DFT results

With DFT (LDA), we obtain for a two-dimensional structure of NbMo2Se4Te2 (remark: doubtful: the cell's symmetry or starting geometry may have kept it from a lower structure) a work function Φ of 5.37 eV.
Calculations on the (10-10) surface plane of Au5Ag (space group P-62m, hexagonal) (8.6 Å film) with DFT-r2SCAN yield a work function Φ of 5.01 eV.
Calculations on the (11-20) surface of CaLaPd2As2 (space group P-3m1) (8.6 Å film) with DFT-HSE06 yield a work function Φ of 4.28 eV.
With DFT (LDA), we obtain for the (0001) surface plane of Mg4In3 (space group P6_3/m, hexagonal) (7.9 Å film) a work function Φ of 3.71 eV.
With OFR2, we obtain for the (110) surface plane of MnP-type palladium monosilicide (8.7 Å film) a work function Φ of 4.54 eV.
Calculations on the (001) surface plane of TiTa2W8 (space group C2/m, monoclinic) (13.7 Å film) with DFT-r2SCAN yield a work function Φ of 3.94 eV.
With DFT-r2SCAN, we obtain for the (010) surface plane of TaNb2 (space group Cmmm, orthorhombic) (13.9 Å film) a work function Φ of 4.69 eV.
Calculations on a (100) thin film of BaPdInSn2 (about 10 Å thick (on the ordered crystal's own axes), with Al for the outermost In) with DFT-PBEsol yield a work function Φ of 3.65 eV.
Calculations on the (100) surface of PtCu3 (space group I4/mmm) (7.4 Å film) with r²SCAN+SOC yield a work function Φ of 4.91 eV.
With DFT-r2SCAN, we obtain for the (11-20) surface of LaYZn2In2 (space group P-3m1) (7.0 Å film) a work function Φ of 3.83 eV.
Calculations on the (110) surface plane of Ta3Mo2 (space group I4/mmm, tetragonal) (6.8 Å film) with r²SCAN+SOC yield a work function Φ of 4.72 eV.
Calculations on the (100) surface plane of MnAuAg (space group I4mm, tetragonal) (8.3 Å film) with DFT-HSE06 yield a work function Φ of 4.03 eV.
Calculations on a (10-10) thin film of Ti3Ni3GeSi2 (about 10 Å thick (on the ordered crystal's own axes)) with DFT-PBEsol yield a work function Φ of 3.70 eV.
With DFT-r2SCAN, we obtain for the (10-10) surface of NbFe3Ga2 (space group P-3m1) (7.1 Å film) (remark: doubtful) a work function Φ of 3.95 eV.
With DFT-PBEsol, we obtain for the (100) surface plane of AgAuCuSn (space group P2_1/m, monoclinic) (10.2 Å film) a work function Φ of 4.45 eV.
With r²SCAN+D3(BJ)-ATM, we obtain for the (001) surface plane of Sc3Te4 (space group C2/m, monoclinic) (12.6 Å film) a work function Φ of 4.63 eV.
With DFT-HSE06, we obtain for the (11-20) surface plane of TaSnSe2 (space group P-6m2, hexagonal) (6.8 Å film) a work function Φ of 4.38 eV.
Calculations on the (100) surface plane of CeCu2Si2 (space group I4/mmm, tetragonal) (4.0 Å film) with DFT-PBEsol yield a work function Φ of 3.91 eV.
With DFT-PBEsol, we obtain for the (10-10) surface plane of MgZr6Bi2 (space group P-62m, hexagonal) (20.2 Å film) a work function Φ of 3.65 eV.
Calculations on a (001) thin film of AuBi (about 12 Å thick, with Pd for the outermost Au) with DFT-r2SCAN yield a work function Φ of 4.37 eV.
Calculations on the (010) surface plane of Y7Pt2Se2 (space group Imm2, orthorhombic) (15.1 Å film) with DFT-HSE06 yield a work function Φ of 3.59 eV.
With MGGAC, we obtain for the (001) surface plane of MgRh2Si (space group Cmcm, orthorhombic) (17.5 Å film) a work function Φ of 3.96 eV.
Calculations on the (100) surface plane of Pd8CuIn2 (space group C2/m, monoclinic) (20.0 Å film) with N12 yield a work function Φ of 4.06 eV.
Calculations on the (101) surface plane of Ti5GeSb2 (space group I4/mcm, tetragonal) (11.5 Å film) with r²SCAN+D3(BJ)-ATM yield a work function Φ of 3.89 eV.